We ran rev-vdW-DF2//r²SCAN+rVV10 on NH2 on amorphous SiO2 with 4.1 OH/nm² (non-dissociative adsorption, θ = 0.69 nm⁻²) (remark: the same calculation in r2SCAN+rVV10 missed its lab check; one small patch, and a learned potential made the glass; the surface is metastable, as it has a lower form) and found that its adsorption energy (negative if bound) is -0.72 eV. We ran r²SCAN+rVV10 on N2O adsorption on NH2- and H-covered Si(100)-2×1, one NH2 and one H per dimer, all NH2 on the same side of the row (non-dissociative adsorption, θ = 0.85 nm⁻²) (remark: not checked against measurements; at best metastable, as a reacted form is lower in r2SCAN+rVV10) and found that its adsorption energy (negative if bound) is -0.22 eV. We ran RPA+rSE@PBEsol//r²SCAN+rVV10 on PH3 adsorbed on bare α-Al2O3(0001) (coverage 0.73 per nm², intact) (remark: not checked against measurements) and found that its adsorption energy (negative if bound) is -0.95 eV. We ran HSE06-D3//r²SCAN+rVV10 on AlMe2Cl adsorbed on fluorinated monoclinic HfO2(-111), with 18.3 F per nm² (non-dissociative adsorption, θ = 0.76 nm⁻²) (remark: not checked against measurements; counts from the monomer, though the vapour can be largely dimers; the surface is metastable, as it has a lower form; a bond of the surface opens) and found that its adsorption energy (negative if bound) is -1.58 eV. When Cl-precovered Mo(110) (8.9 Cl per nm²) with adsorbed H2 (surface cell area 1.12 nm²) is calculated with rev-vdW-DF2 (remark: this method missed its lab check on clean surfaces), the adsorption energy (negative if bound) is -0.05 eV. When Ru(acac)3 on Ru(0001) precovered with 12.6 × 10¹⁴ Si atoms/cm² (1.59 nm² cell, acac: acetylacetonate) is calculated with RPBE//rev-vdW-DF2 (remark: the same calculation in rev-vdW-DF2 missed its lab check on clean surfaces; the surface itself rearranges; an adsorbed state may be short-lived; the layer has a lower arrangement that the search missed; the search may have missed a lower arrangement of the layer), the adsorption energy (negative if bound) is 0.40 eV.